Calculated properties

compound, symmetry, theory, mean atomic volume [A^3/atom]
Ca3In2P4, "Pnnm, orthorhombic", r2SCAN, 24
Ga14TcSiN16, "Cm, monoclinic", r2SCAN, 11
NaSr2O(PO4), "I4/mcm, tetragonal", r2SCAN, 14
ScTe3, "P21/m, monoclinic", r2SCAN+D4, 30
Rb2NaLiCa4I12, "C2/m, monoclinic", r2SCAN+rVV10, 43
LiZnSnSbO6, R3, r2SCAN+rVV10, 11
Mn23V2O50, "R-3, rhombohedral", r2SCAN+U+rVV10, 12
Ta2Te, "P4/nmm, tetragonal", r2SCAN+rVV10, 22